Simulation summary

With DFT-PBEsol, we obtain for a neutral Sc vacancy in Sc6IrO12 (space group R-3) (38-atom cell) (remark: doubtful: the cell isn't fully relaxed) a M_tot per cell of 3 μB and a maximum local spin moment of 0.741 μB. Calculations on Br4Cs2Pb (space group No. 12) with DFT (LDA) yield a theoretical VBM–CBM gap of 2.65 eV. With DFT-PBEsol, we obtain for Au2InZn2 (space group No. 127) a V/N of 17.6 Å^3/atom. With vdW-DF-cx, we obtain for Fe2Ge3Mn3 (space group No. 193) a density of states N(E) averaged over approximately EF ± 0.4 eV of 0.785 states/eV per atom, a spin polarization near the Fermi level of -47.74 % and a maximum local spin moment of 3.048 μB. Calculations on Ba3Cu2O5(010) surface (space group No. 71) (6.1 Å film) with WC yield a theoretical VBM–CBM gap of 0.26 eV. Calculations on Co6FeGa3(010) surface (space group No. 11) (8.0 Å film) with DFT-HSE06 yield a density of states N(E) averaged over approximately EF ± 0.2 eV of 0.186 states/eV per atom, a spin polarization near the Fermi level of 24.65 % and a maximum local spin moment of 3.401 μB. With DFT-r2SCAN, we obtain for a neutral O vacancy in H4FeO2Br2 (space group C2/m) (36-atom cell) an average outward relaxation of the first-neighbor shell around the defect of -0.724 Å and a maximum host-atom displacement of 0.787 Å. Calculations on a neutral Ga vacancy (next to 3 P and 1 Sb) in Ga4InP4Sb (space group No. 44) (30-atom cell, from the pure elements) with DFT-HSE06 (remark: doubtful: it includes the strain energy of another functional's geometry) yield an E_form of 1.98 eV. With DFT-r2SCAN, we obtain for Cu4CrSe4 (space group I-42m) a density of states N(E) averaged over approximately EF ± 0.4 eV of 0.449 states/eV per atom, a spin polarization near the Fermi level of 65.65 % and a maximum local spin moment of 2.910 μB. With DFT (LDA), we obtain for a (110) surface slab of FeSi2 (about 8 Å thick) a WF of 4.85 eV. With DFT-HSE06, we obtain for the (110) surface of MnCo4Pd (space group P2/m) (6.6 Å film) a net magnetization of 2.06 μB/atom. Calculations on Ba2Rh (space group P42/mnm) with DFT-r2SCAN yield a cell length a of 7.249 Å and a lattice parameter c of 4.665 Å.